Within hybrid DFT (HSE06), the point defect Au_Rh (site 2 of 3) in Rh3RuCa2Si4 (space group P-4m2) (sublattice concentration 1/12) is found to have a DOS within ~0.4 eV of EF of 0.289 states/eV per atom.